Relaxed structures from a DFT study of Ta on Hf's site next to interstitial N in HfO2 (P21/c)

They can include metastable forms and reference structures, such as a clean host or a free molecule. Learned potentials proposed many of the starting structures, and made any amorphous part.

A periodic cell (Hf47NO96Ta, charge +3, net moment 1 μB), relaxed in HSE06:
145
Lattice="-4.2463 10.3485 -5.2284 4.2463 10.3485 5.2284 11.134 -5.1742 -5.2284" pbc="T T T"
Hf 7.776 7.548 -8.95
O 6.247 6.431 -7.939
O 6.687 3.933 -7.739
O 6.704 9.088 -7.71
O 8.599 6.858 -7.055
O 8.532 1.724 -7.042
O 3.424 6.873 -7.037
Hf 5.098 2.793 -6.767
Hf -0.009 7.986 -6.759
Hf 5.107 7.991 -6.754
Hf 7.316 5.329 -6.383
Hf 7.34 0.224 -6.316
Hf 2.205 5.39 -6.316
Hf 2.203 10.573 -6.336
Hf 7.321 10.576 -6.334
O 9.151 9.569 -6.172
O 9.036 -0.877 -6.018
O 3.935 4.289 -6.028
O 9.038 4.32 -5.958
O -1.207 9.456 -6.01
O 3.925 9.489 -6.034
O 5.772 1.344 -5.357
O 10.954 6.487 -5.43
O 10.886 -3.843 -5.337
O 10.9 1.323 -5.338
O 0.641 6.509 -5.342
O 5.847 6.476 -5.29
O 0.636 11.689 -5.347
O 5.781 11.692 -5.338
O 10.906 11.676 -5.346
O 6.283 3.881 -5.119
O 1.124 9.03 -5.119
O 6.211 9.016 -5.1
N 8.961 7.582 -4.715
O 8.319 6.421 -4.479
O 8.089 0.904 -4.442
O 2.959 6.056 -4.433
O 8.076 11.133 -4.398
O -2.175 11.237 -4.44
O 2.943 11.255 -4.448
Hf 4.623 10.173 -4.151
Hf 9.892 10.288 -4.195
Hf 9.799 15.311 -4.16
Hf 9.793 -0.204 -4.144
Hf 4.626 4.913 -4.143
Hf 9.937 4.878 -4.125
Hf -0.449 10.159 -4.148
O 8.632 8.454 -3.758
Hf 12.054 2.338 -3.691
Hf 6.903 2.386 -3.698
Hf 12.053 7.545 -3.706
Hf 1.766 7.556 -3.708
Hf 1.756 12.733 -3.691
Hf 6.899 12.719 -3.701
Hf 12.076 12.75 -3.704
Hf 6.589 7.573 -3.614
O 8.628 -1.706 -3.393
O 3.47 3.45 -3.406
O 8.588 3.58 -3.39
O 3.502 8.631 -3.403
O -1.642 8.683 -3.375
O 8.634 13.783 -3.44
O 3.457 13.852 -3.383
O -1.611 13.757 -3.335
O 10.449 6.421 -2.75
O 5.335 1.254 -2.746
O 10.451 1.258 -2.722
O 0.186 6.447 -2.729
O 5.226 6.4 -2.694
O 5.331 11.595 -2.725
O 10.486 11.644 -2.745
O 0.161 11.654 -2.721
O 5.347 16.774 -2.724
O 5.811 -1.255 -2.508
O 0.665 3.919 -2.501
O 5.79 3.917 -2.494
O 10.957 3.904 -2.507
O 0.681 9.114 -2.509
O 5.783 9.077 -2.487
O 10.789 9.11 -2.532
O 5.812 14.249 -2.506
O 0.606 14.212 -2.419
O 7.622 6.884 -1.917
O 2.52 1.689 -1.836
O 7.658 1.721 -1.837
O 12.755 1.736 -1.782
O 2.48 6.892 -1.791
O 12.739 6.912 -1.809
O 2.539 12.041 -1.842
O 7.648 12.056 -1.826
O 2.538 17.217 -1.835
Hf -0.903 2.804 -1.521
Hf 4.216 2.796 -1.521
Hf 9.354 2.817 -1.518
Hf 9.388 7.911 -1.466
Hf -0.884 7.974 -1.526
Hf 4.165 7.973 -1.467
Ta -0.962 13.159 -1.469
Hf 4.24 13.152 -1.525
Hf 1.335 0.213 -1.087
Hf 1.322 5.372 -1.083
Hf 6.451 5.377 -1.057
Hf 11.608 5.38 -1.077
Hf 1.358 10.578 -1.13
Hf 6.457 10.57 -1.077
Hf 1.368 15.734 -1.102
O 8.185 9.443 -0.895
O 3.029 4.267 -0.76
O 8.163 4.293 -0.775
O 13.32 4.317 -0.815
O 3.043 9.479 -0.778
O 3.04 14.624 -0.78
O 4.875 6.502 -0.091
O 10.018 6.508 -0.114
O 4.883 11.679 -0.106
O 0.228 3.838 0.121
O 5.363 3.864 0.148
O 10.49 3.852 0.111
O 0.262 8.991 0.116
O 5.361 9.023 0.116
O 10.491 9.008 0.109
O 0.188 14.155 0.097
O 5.365 14.196 0.114
O 0.236 19.358 0.109
O 2.066 6.004 0.83
O 12.332 6.047 0.8
O 7.232 6.094 0.762
O 2.062 11.218 0.808
O 7.215 11.223 0.769
O 2.069 16.402 0.787
Hf 3.784 4.95 1.117
Hf 8.915 4.953 1.101
Hf 3.794 10.141 1.099
Hf 8.925 10.137 1.073
Hf 3.801 15.314 1.091
Hf 11.158 7.55 1.548
Hf 6.024 7.557 1.525
Hf 6.003 12.708 1.526
O 2.624 8.615 1.809
O 7.742 8.653 1.804
O 2.578 13.84 1.832
O 4.465 6.412 2.51
O 4.43 11.612 2.507
O 4.928 9.094 2.725
Hf 3.362 7.986 3.685

A periodic cell (Hf47NO96Ta, charge +2), relaxed in HSE06:
145
Lattice="-4.2463 10.3485 -5.2284 4.2463 10.3485 5.2284 11.134 -5.1742 -5.2284" pbc="T T T"
Hf 7.77 7.534 -8.956
O 6.246 6.425 -7.946
O 6.686 3.923 -7.728
O 6.707 9.079 -7.705
O 8.618 6.787 -7.104
O 8.533 1.71 -7.048
O 3.417 6.878 -7.041
Hf 5.097 2.797 -6.759
Hf -0.016 7.98 -6.762
Hf 5.103 7.996 -6.749
Hf 7.324 5.327 -6.357
Hf 7.342 0.22 -6.31
Hf 2.211 5.392 -6.316
Hf 2.193 10.575 -6.33
Hf 7.312 10.577 -6.326
O 9.149 9.582 -6.16
O 9.048 -0.874 -6.017
O 3.943 4.301 -6.028
O 9.044 4.283 -5.964
O -1.209 9.453 -6.018
O 3.897 9.484 -6.034
O 10.915 6.505 -5.4
O 10.89 -3.849 -5.345
O 5.776 1.35 -5.349
O 10.904 1.324 -5.338
O 0.64 6.507 -5.344
O 5.846 6.505 -5.325
O 0.622 11.69 -5.342
O 5.775 11.711 -5.338
O 10.896 11.664 -5.336
O 6.278 3.884 -5.105
O 1.113 9.028 -5.117
O 6.163 9.08 -5.11
N 8.561 7.605 -4.867
O -2.169 11.239 -4.463
O 8.095 0.902 -4.434
O 2.964 6.066 -4.439
O 8.33 6.261 -4.436
O 8.065 11.13 -4.392
O 2.929 11.265 -4.448
Hf 9.872 10.241 -4.168
Hf 9.802 15.307 -4.153
Hf 9.797 -0.209 -4.142
Hf 4.65 4.947 -4.133
Hf 9.933 4.885 -4.12
Hf -0.455 10.154 -4.144
Hf 4.614 10.176 -4.143
Hf 12.053 2.342 -3.689
Hf 6.906 2.384 -3.693
Hf 12.046 7.546 -3.692
Hf 1.766 7.555 -3.706
Hf 6.727 7.622 -3.697
O 8.743 8.408 -3.653
Hf 1.741 12.734 -3.678
Hf 6.897 12.721 -3.702
Hf 12.062 12.736 -3.701
O 8.628 -1.707 -3.398
O 3.476 3.472 -3.404
O 8.596 3.557 -3.389
O 3.483 8.648 -3.402
O -1.646 8.672 -3.384
O 8.634 13.784 -3.437
O 3.451 13.852 -3.379
O -1.633 13.757 -3.316
O 10.452 1.25 -2.719
O 5.332 1.255 -2.743
O 0.193 6.441 -2.73
O 5.282 6.425 -2.731
O 10.489 6.403 -2.726
O 0.161 11.636 -2.707
O 5.326 11.606 -2.726
O 10.473 11.631 -2.737
O 5.342 16.774 -2.726
O 5.801 -1.257 -2.507
O 0.674 3.92 -2.501
O 5.791 3.921 -2.484
O 10.96 3.893 -2.496
O 0.677 9.106 -2.505
O 5.799 9.092 -2.508
O 10.854 9.114 -2.505
O 5.81 14.254 -2.505
O 0.587 14.203 -2.401
O 7.63 6.9 -1.877
O 2.525 1.689 -1.845
O 7.652 1.72 -1.831
O 12.754 1.737 -1.78
O 2.504 6.878 -1.804
O 12.762 6.905 -1.802
O 2.536 12.04 -1.833
O 7.642 12.067 -1.823
O 2.526 17.21 -1.833
Hf -0.895 2.805 -1.523
Hf 4.22 2.802 -1.519
Hf 9.35 2.821 -1.516
Hf 9.387 7.908 -1.495
Hf -0.886 7.971 -1.526
Hf 4.202 7.972 -1.503
Hf 4.238 13.151 -1.525
Ta -1.02 13.139 -1.431
Hf 1.337 0.211 -1.099
Hf 1.33 5.378 -1.083
Hf 6.455 5.402 -1.079
Hf 11.61 5.38 -1.073
Hf 1.346 10.577 -1.118
Hf 6.461 10.564 -1.09
Hf 1.349 15.723 -1.095
O 8.204 9.463 -0.896
O 8.163 4.298 -0.778
O 13.323 4.31 -0.81
O 3.047 9.474 -0.791
O 3.033 14.622 -0.777
O 3.021 4.255 -0.747
O 4.873 6.5 -0.103
O 10.02 6.509 -0.113
O 4.887 11.678 -0.111
O 0.232 3.834 0.121
O 10.491 3.86 0.117
O 0.274 8.996 0.113
O 5.368 9.02 0.105
O 10.494 9.011 0.116
O 0.174 14.147 0.117
O 5.365 14.196 0.112
O 0.239 19.353 0.111
O 5.355 3.862 0.158
O 2.068 6.007 0.83
O 12.336 6.047 0.804
O 7.222 6.085 0.771
O 2.057 11.216 0.805
O 7.217 11.223 0.767
O 2.067 16.395 0.79
Hf 3.778 4.934 1.129
Hf 8.908 4.955 1.099
Hf 3.793 10.136 1.085
Hf 8.925 10.133 1.07
Hf 3.8 15.311 1.09
Hf 6.018 7.548 1.521
Hf 11.154 7.55 1.542
Hf 6.016 12.711 1.521
O 2.624 8.616 1.812
O 7.735 8.647 1.799
O 2.589 13.832 1.829
O 4.459 6.406 2.509
O 4.439 11.609 2.497
O 4.925 9.088 2.72
Hf 3.361 7.979 3.692

A periodic cell (Hf47NO96Ta), relaxed in HSE06:
145
Lattice="-4.2463 10.3485 -5.2284 4.2463 10.3485 5.2284 11.134 -5.1742 -5.2284" pbc="T T T"
Hf 7.783 7.537 -8.965
O 6.253 6.436 -7.958
O 6.683 3.915 -7.722
O 6.682 9.091 -7.74
O 8.642 6.806 -7.143
O 3.415 6.871 -7.055
O 8.526 1.704 -7.048
Hf 5.116 2.795 -6.756
Hf 5.115 7.983 -6.752
Hf -0.018 7.968 -6.741
Hf 7.26 10.617 -6.358
Hf 7.333 0.215 -6.327
Hf 2.223 5.386 -6.312
Hf 7.349 5.388 -6.312
Hf 2.214 10.568 -6.311
N 9.127 9.526 -6.213
O 9.051 -0.882 -6.031
O 3.933 4.287 -6.017
O 9.05 4.286 -6.013
O -1.205 9.461 -6.012
O 3.922 9.466 -6.02
O 10.895 -3.844 -5.352
O 5.792 6.521 -5.363
O 10.908 6.513 -5.404
O 5.768 1.333 -5.338
O 10.9 1.333 -5.347
O 0.652 6.497 -5.335
O 8.987 8.407 -5.288
O 0.64 11.682 -5.338
O 5.73 11.706 -5.343
O 10.903 11.688 -5.333
O 6.259 3.856 -5.116
O 1.111 9.017 -5.109
O 6.236 9.056 -5.113
O -2.172 11.221 -4.465
O 8.078 11.242 -4.492
O 8.088 0.889 -4.445
O 2.977 6.069 -4.44
O 8.095 6.061 -4.432
O 2.954 11.233 -4.435
Hf 9.791 -0.218 -4.157
Hf 9.766 10.101 -4.175
Hf 4.694 4.982 -4.142
Hf 9.798 4.961 -4.139
Hf -0.465 10.132 -4.147
Hf 4.665 10.135 -4.127
Hf 9.803 15.303 -4.14
Hf 6.9 2.375 -3.704
Hf 12.029 2.379 -3.712
Hf 1.774 7.546 -3.701
Hf 6.971 7.608 -3.692
Hf 12.026 7.552 -3.713
Hf 1.778 12.724 -3.707
Hf 6.904 12.715 -3.707
Hf 12.018 12.71 -3.702
O 8.613 -1.703 -3.411
O 3.492 3.493 -3.401
O 8.607 3.483 -3.405
O -1.647 8.644 -3.406
O 3.468 8.653 -3.403
O -1.58 13.733 -3.439
O 3.478 13.83 -3.403
O 8.614 13.816 -3.405
O 8.434 8.912 -3.087
O 10.446 6.446 -2.75
O 5.333 1.274 -2.715
O 10.436 1.268 -2.741
O 0.2 6.435 -2.73
O 5.363 6.465 -2.747
O 0.184 11.632 -2.724
O 5.335 11.613 -2.735
O 10.456 11.585 -2.731
O 5.334 16.782 -2.72
O 5.806 -1.257 -2.489
O 0.677 3.923 -2.501
O 5.807 3.935 -2.498
O 10.93 3.924 -2.5
O 0.672 9.104 -2.504
O 5.766 9.104 -2.481
O 10.931 9.066 -2.517
O 0.641 14.221 -2.471
O 5.809 14.266 -2.498
O 2.525 1.71 -1.82
O 7.647 1.709 -1.825
O 12.762 1.707 -1.836
O 2.521 6.875 -1.821
O 7.686 6.854 -1.835
O 12.777 6.875 -1.827
O 2.529 12.045 -1.832
O 7.664 12.025 -1.833
O 2.52 17.217 -1.81
Ta -0.898 13.103 -1.556
Hf -0.896 2.8 -1.539
Hf 4.235 2.812 -1.526
Hf 9.343 2.827 -1.524
Hf -0.898 7.978 -1.532
Hf 4.237 7.974 -1.526
Hf 9.351 8.018 -1.484
Hf 4.24 13.149 -1.529
Hf 1.335 0.212 -1.098
Hf 1.332 5.39 -1.092
Hf 6.467 5.409 -1.096
Hf 11.587 5.398 -1.089
Hf 1.35 10.557 -1.096
Hf 6.475 10.552 -1.073
Hf 1.32 15.721 -1.074
O 3.043 4.295 -0.789
O 8.165 4.295 -0.781
O 13.295 4.287 -0.791
O 3.048 9.459 -0.789
O 3.056 14.642 -0.799
O 8.119 9.409 -0.638
O 4.888 6.497 -0.118
O 10.028 6.503 -0.098
O 4.897 11.672 -0.12
O 0.239 3.842 0.107
O 5.369 3.851 0.124
O 10.493 3.852 0.117
O 0.237 9.024 0.112
O 5.357 9.011 0.132
O 10.496 9.032 0.124
O 0.302 14.173 0.076
O 5.371 14.191 0.113
O 0.233 19.369 0.118
O 2.072 6.035 0.806
O 7.22 6.078 0.788
O 12.349 6.063 0.791
O 2.07 11.219 0.791
O 7.217 11.258 0.805
O 2.081 16.399 0.798
Hf 3.791 4.953 1.086
Hf 8.925 4.966 1.093
Hf 3.794 10.131 1.088
Hf 8.913 10.133 1.128
Hf 3.793 15.307 1.082
Hf 6.024 7.543 1.543
Hf 11.151 7.543 1.531
Hf 6.03 12.731 1.528
O 2.607 8.635 1.817
O 2.612 13.809 1.814
O 7.713 8.66 1.878
O 4.453 6.409 2.502
O 4.455 11.605 2.493
O 4.912 9.082 2.738
Hf 3.347 7.971 3.708

A periodic cell (Hf47NO96Ta, charge +3, net moment 1 μB), relaxed in DD-r2SCAN (22% exact exchange):
145
Lattice="-4.2408 10.328 -5.2028 4.2408 10.328 5.2028 11.0645 -5.164 -5.2028" pbc="T T T"
Hf 7.71 7.535 -8.907
O 6.186 6.416 -7.895
O 6.638 3.925 -7.706
O 6.655 9.07 -7.677
O 8.455 1.738 -6.991
O 3.372 6.879 -6.984
O 8.528 6.855 -7.013
Hf 5.056 2.785 -6.732
Hf -0.025 7.965 -6.726
Hf 5.064 7.97 -6.721
Hf 7.263 5.318 -6.352
Hf 7.285 0.219 -6.285
Hf 2.175 5.374 -6.286
Hf 2.174 10.547 -6.304
Hf 7.267 10.547 -6.301
O 9.094 9.551 -6.148
O 8.99 -0.855 -6.007
O 3.915 4.302 -6.016
O -1.203 9.457 -5.999
O 3.905 9.488 -6.021
O 8.989 4.323 -5.943
O 10.881 6.474 -5.399
O 10.811 -3.834 -5.306
O 5.722 1.343 -5.324
O 10.824 1.323 -5.307
O 0.616 6.497 -5.311
O 5.795 6.463 -5.26
O 0.613 11.666 -5.315
O 5.732 11.668 -5.306
O 10.83 11.654 -5.314
O 6.245 3.872 -5.095
O 1.111 9.007 -5.099
O 6.176 8.994 -5.079
N 8.897 7.566 -4.687
O 8.26 6.401 -4.45
O 8.025 0.884 -4.403
O 2.916 6.022 -4.393
O 8.012 11.092 -4.36
O -2.19 11.195 -4.402
O 2.901 11.208 -4.404
Hf 9.828 10.263 -4.168
Hf 9.735 -0.202 -4.122
Hf 4.594 4.906 -4.121
Hf 9.88 4.872 -4.108
Hf -0.458 10.14 -4.128
Hf 4.593 10.154 -4.128
Hf 9.741 15.282 -4.138
Hf 11.984 2.335 -3.674
Hf 6.857 2.383 -3.679
Hf 1.746 7.543 -3.69
Hf 11.983 7.532 -3.687
O 8.581 8.432 -3.722
Hf 1.736 12.709 -3.673
Hf 6.855 12.695 -3.683
Hf 12.002 12.725 -3.686
Hf 6.546 7.559 -3.595
O 8.59 -1.724 -3.395
O 3.46 3.421 -3.408
O 8.545 3.561 -3.386
O -1.629 8.643 -3.377
O 3.492 8.589 -3.405
O 8.597 13.734 -3.441
O 3.446 13.802 -3.384
O -1.603 13.715 -3.334
O 5.295 1.25 -2.726
O 10.385 1.253 -2.703
O 0.172 6.43 -2.711
O 5.189 6.385 -2.674
O 10.382 6.407 -2.735
O 0.143 11.631 -2.701
O 5.291 11.57 -2.706
O 10.419 11.615 -2.724
O 5.306 16.738 -2.706
O 5.783 -1.251 -2.501
O 0.662 3.912 -2.494
O 5.76 3.911 -2.484
O 10.904 3.897 -2.5
O 0.676 9.099 -2.502
O 5.75 9.062 -2.476
O 10.742 9.089 -2.525
O 5.784 14.223 -2.498
O 0.602 14.185 -2.413
O 7.571 6.878 -1.893
O 2.488 1.705 -1.808
O 7.603 1.734 -1.81
O 12.676 1.746 -1.756
O 2.447 6.9 -1.762
O 12.656 6.919 -1.78
O 2.505 12.039 -1.812
O 7.592 12.052 -1.799
O 2.504 17.203 -1.805
Hf -0.901 2.794 -1.512
Hf 4.194 2.786 -1.513
Hf 9.307 2.807 -1.509
Hf 9.337 7.893 -1.46
Hf -0.883 7.953 -1.519
Hf 4.141 7.953 -1.457
Ta -0.955 13.125 -1.467
Hf 4.217 13.121 -1.516
Hf 1.323 0.208 -1.082
Hf 1.311 5.358 -1.078
Hf 6.415 5.36 -1.05
Hf 11.546 5.366 -1.072
Hf 6.421 10.545 -1.071
Hf 1.348 10.551 -1.122
Hf 1.355 15.699 -1.095
O 8.154 9.44 -0.905
O 3.026 4.278 -0.775
O 8.134 4.3 -0.784
O 13.267 4.328 -0.83
O 3.044 9.483 -0.793
O 3.038 14.616 -0.794
O 4.844 6.489 -0.084
O 9.962 6.495 -0.108
O 4.852 11.657 -0.099
O 0.233 3.828 0.114
O 10.447 3.84 0.105
O 5.342 3.852 0.144
O 0.269 8.971 0.109
O 5.342 9.001 0.113
O 10.446 8.988 0.103
O 0.19 14.123 0.092
O 5.346 14.164 0.108
O 0.241 19.317 0.105
O 2.042 5.97 0.844
O 12.26 6.013 0.814
O 7.184 6.06 0.779
O 2.037 11.169 0.827
O 7.169 11.18 0.783
O 2.045 16.345 0.804
Hf 3.769 4.944 1.112
Hf 8.878 4.945 1.096
Hf 3.78 10.122 1.096
Hf 8.887 10.12 1.069
Hf 3.788 15.286 1.086
Hf 5.997 7.544 1.519
Hf 11.107 7.537 1.538
Hf 5.977 12.685 1.518
O 2.633 8.573 1.781
O 7.723 8.615 1.779
O 2.589 13.788 1.803
O 4.444 6.396 2.505
O 4.41 11.585 2.5
O 4.917 9.077 2.709
Hf 3.357 7.964 3.67

A periodic cell (Hf47NO96Ta, charge +2), relaxed in DD-r2SCAN (22% exact exchange):
145
Lattice="-4.2408 10.328 -5.2028 4.2408 10.328 5.2028 11.0645 -5.164 -5.2028" pbc="T T T"
Hf 7.703 7.521 -8.911
O 6.183 6.41 -7.9
O 6.637 3.916 -7.693
O 6.657 9.06 -7.669
O 8.547 6.781 -7.065
O 8.457 1.725 -6.996
O 3.364 6.883 -6.987
Hf 5.054 2.788 -6.723
Hf -0.035 7.96 -6.726
Hf 5.059 7.976 -6.714
Hf 7.286 0.216 -6.277
Hf 7.27 5.315 -6.325
Hf 2.179 5.377 -6.284
Hf 2.162 10.55 -6.297
Hf 7.257 10.549 -6.291
O 9.091 9.564 -6.136
O 8.999 -0.854 -6.003
O 3.921 4.313 -6.015
O -1.208 9.453 -6.004
O 3.874 9.484 -6.019
O 8.993 4.288 -5.947
O 10.843 6.492 -5.367
O 10.813 -3.84 -5.311
O 5.725 1.348 -5.315
O 10.827 1.324 -5.304
O 0.614 6.495 -5.311
O 5.796 6.492 -5.292
O 10.82 11.643 -5.302
O 0.597 11.668 -5.308
O 5.725 11.686 -5.303
O 6.238 3.874 -5.08
O 1.098 9.007 -5.094
O 6.123 9.058 -5.085
N 8.507 7.588 -4.841
O 8.029 0.882 -4.394
O 2.922 6.034 -4.399
O 8.27 6.243 -4.408
O 8.001 11.089 -4.352
O -2.185 11.199 -4.426
O 2.886 11.22 -4.405
Hf 9.738 -0.207 -4.119
Hf 4.616 4.94 -4.112
Hf 9.874 4.879 -4.099
Hf -0.465 10.136 -4.122
Hf 4.581 10.158 -4.119
Hf 9.808 10.218 -4.14
Hf 9.743 15.279 -4.13
Hf 11.981 2.339 -3.669
Hf 6.858 2.382 -3.672
Hf 1.745 7.543 -3.686
Hf 11.973 7.534 -3.672
Hf 6.681 7.608 -3.674
Hf 1.719 12.711 -3.658
Hf 6.852 12.697 -3.682
Hf 11.988 12.712 -3.681
O 8.692 8.389 -3.626
O 8.589 -1.724 -3.397
O 3.463 3.444 -3.404
O 8.552 3.537 -3.382
O -1.636 8.635 -3.383
O 3.47 8.61 -3.4
O 8.595 13.736 -3.436
O 3.438 13.803 -3.377
O -1.625 13.717 -3.313
O 10.385 1.245 -2.699
O 5.29 1.251 -2.722
O 0.178 6.425 -2.71
O 5.243 6.41 -2.709
O 10.42 6.39 -2.708
O 0.142 11.614 -2.685
O 5.285 11.581 -2.706
O 10.406 11.604 -2.715
O 5.3 16.739 -2.706
O 5.771 -1.253 -2.497
O 0.669 3.913 -2.492
O 5.761 3.915 -2.474
O 10.905 3.887 -2.486
O 0.672 9.091 -2.496
O 5.765 9.077 -2.494
O 10.803 9.094 -2.495
O 5.78 14.227 -2.495
O 0.582 14.175 -2.393
O 7.578 6.896 -1.852
O 2.493 1.704 -1.818
O 7.595 1.734 -1.803
O 12.674 1.747 -1.752
O 2.471 6.883 -1.776
O 12.678 6.911 -1.772
O 2.502 12.035 -1.802
O 7.585 12.062 -1.794
O 2.493 17.195 -1.802
Hf -0.895 2.795 -1.513
Hf 4.196 2.792 -1.51
Hf 9.302 2.811 -1.505
Hf 9.337 7.891 -1.485
Hf -0.886 7.951 -1.517
Hf 4.177 7.953 -1.491
Hf 4.214 13.121 -1.515
Ta -1.013 13.106 -1.427
Hf 1.324 0.206 -1.093
Hf 1.317 5.363 -1.076
Hf 6.417 5.385 -1.069
Hf 11.547 5.366 -1.067
Hf 6.424 10.54 -1.082
Hf 1.336 10.551 -1.109
Hf 1.335 15.688 -1.086
O 8.171 9.46 -0.904
O 3.016 4.265 -0.759
O 8.133 4.305 -0.785
O 13.268 4.321 -0.822
O 3.044 9.474 -0.801
O 3.029 14.612 -0.789
O 4.841 6.487 -0.094
O 9.964 6.496 -0.105
O 4.856 11.656 -0.103
O 0.236 3.825 0.117
O 10.446 3.847 0.113
O 0.278 8.975 0.11
O 5.347 8.999 0.104
O 10.449 8.991 0.112
O 0.177 14.116 0.114
O 5.345 14.165 0.108
O 0.243 19.313 0.108
O 5.334 3.852 0.154
O 2.044 5.975 0.845
O 12.263 6.014 0.82
O 7.174 6.053 0.787
O 2.034 11.171 0.823
O 7.171 11.182 0.782
O 2.043 16.34 0.807
Hf 3.763 4.929 1.126
Hf 8.87 4.947 1.096
Hf 3.778 10.117 1.085
Hf 8.885 10.115 1.068
Hf 3.785 15.283 1.087
Hf 5.99 7.536 1.517
Hf 11.102 7.537 1.536
Hf 5.988 12.688 1.515
O 2.63 8.576 1.788
O 7.715 8.61 1.777
O 2.597 13.782 1.804
O 4.437 6.391 2.505
O 4.417 11.582 2.492
O 4.914 9.071 2.706
Hf 3.355 7.958 3.678

A periodic cell (Hf47NO96Ta), relaxed in DD-r2SCAN (22% exact exchange):
145
Lattice="-4.2408 10.328 -5.2028 4.2408 10.328 5.2028 11.0645 -5.164 -5.2028" pbc="T T T"
Hf 7.715 7.521 -8.926
O 6.19 6.419 -7.917
O 6.633 3.906 -7.692
O 6.633 9.07 -7.708
O 8.57 6.797 -7.107
O 8.448 1.717 -6.999
O 3.363 6.874 -7.005
Hf 5.072 2.783 -6.724
Hf -0.037 7.946 -6.708
Hf 5.07 7.961 -6.721
Hf 7.275 0.209 -6.298
Hf 2.191 5.368 -6.283
Hf 7.292 5.372 -6.286
Hf 2.181 10.541 -6.283
Hf 7.203 10.589 -6.329
N 9.076 9.52 -6.202
O 9.001 -0.864 -6.021
O 3.908 4.293 -6.006
O 8.998 4.291 -6.001
O -1.203 9.46 -6.004
O 3.897 9.464 -6.011
O 10.831 6.5 -5.376
O 10.818 -3.837 -5.324
O 5.715 1.328 -5.308
O 10.823 1.33 -5.318
O 0.625 6.482 -5.306
O 5.742 6.507 -5.335
O 8.917 8.4 -5.275
O 0.614 11.658 -5.309
O 5.679 11.682 -5.314
O 10.827 11.664 -5.305
O 6.219 3.844 -5.098
O 1.095 8.994 -5.091
O 6.192 9.034 -5.093
O 8.014 11.202 -4.462
O 8.022 0.867 -4.408
O 2.934 6.035 -4.403
O 8.037 6.044 -4.405
O -2.19 11.176 -4.432
O 2.911 11.188 -4.398
Hf 9.706 10.08 -4.156
Hf 9.731 -0.217 -4.138
Hf 4.659 4.972 -4.123
Hf 9.739 4.953 -4.122
Hf -0.475 10.112 -4.129
Hf 4.629 10.115 -4.107
Hf 9.743 15.273 -4.122
Hf 6.853 2.371 -3.687
Hf 11.956 2.375 -3.696
Hf 1.75 7.531 -3.685
Hf 11.954 7.536 -3.698
Hf 6.925 7.597 -3.677
Hf 1.756 12.699 -3.692
Hf 6.857 12.689 -3.692
Hf 11.945 12.685 -3.687
O 8.573 -1.722 -3.413
O 3.477 3.464 -3.403
O 8.565 3.46 -3.405
O -1.637 8.604 -3.41
O 3.453 8.613 -3.406
O -1.572 13.684 -3.444
O 3.464 13.78 -3.405
O 8.574 13.768 -3.407
O 8.388 8.887 -3.074
O 5.292 1.268 -2.698
O 10.368 1.26 -2.724
O 0.182 6.417 -2.714
O 5.321 6.448 -2.731
O 10.378 6.431 -2.734
O 0.169 11.602 -2.709
O 5.293 11.585 -2.718
O 10.388 11.558 -2.715
O 5.292 16.743 -2.703
O 5.776 -1.255 -2.483
O 0.671 3.915 -2.496
O 5.776 3.926 -2.492
O 10.874 3.916 -2.496
O 10.875 9.048 -2.512
O 0.665 9.084 -2.498
O 5.734 9.084 -2.474
O 0.634 14.19 -2.467
O 5.779 14.236 -2.493
O 2.491 1.726 -1.795
O 7.59 1.722 -1.801
O 12.679 1.719 -1.814
O 2.486 6.879 -1.796
O 7.63 6.851 -1.812
O 12.694 6.878 -1.802
O 2.496 12.038 -1.807
O 7.61 12.012 -1.812
O 2.485 17.2 -1.783
Ta -0.9 13.071 -1.554
Hf -0.897 2.788 -1.533
Hf 4.21 2.801 -1.519
Hf 9.294 2.816 -1.518
Hf -0.898 7.955 -1.526
Hf 4.212 7.951 -1.521
Hf 9.303 7.996 -1.476
Hf 4.215 13.116 -1.523
Hf 1.322 0.205 -1.096
Hf 1.318 5.373 -1.089
Hf 6.429 5.391 -1.092
Hf 11.524 5.381 -1.086
Hf 1.337 10.529 -1.093
Hf 6.437 10.524 -1.069
Hf 1.308 15.684 -1.072
O 3.038 4.304 -0.804
O 8.135 4.301 -0.794
O 13.239 4.294 -0.807
O 3.044 9.458 -0.805
O 3.05 14.629 -0.814
O 8.087 9.403 -0.644
O 4.855 6.482 -0.114
O 9.971 6.488 -0.094
O 4.865 11.647 -0.117
O 0.242 3.829 0.098
O 5.347 3.838 0.117
O 10.448 3.839 0.109
O 0.241 9.002 0.104
O 5.336 8.987 0.125
O 10.452 9.009 0.118
O 0.301 14.138 0.07
O 5.35 14.157 0.105
O 0.236 19.326 0.11
O 2.047 6 0.818
O 7.172 6.043 0.8
O 12.276 6.029 0.803
O 2.046 11.173 0.803
O 7.167 11.213 0.819
O 2.057 16.342 0.811
Hf 3.774 4.944 1.079
Hf 8.885 4.955 1.087
Hf 3.778 10.111 1.081
Hf 8.872 10.113 1.123
Hf 3.778 15.277 1.075
Hf 5.995 7.529 1.533
Hf 11.098 7.528 1.522
Hf 6.001 12.707 1.518
O 2.612 8.594 1.787
O 2.618 13.758 1.785
O 7.693 8.619 1.852
O 4.43 6.39 2.493
O 4.432 11.577 2.484
O 4.9 9.063 2.717
Hf 3.341 7.949 3.688
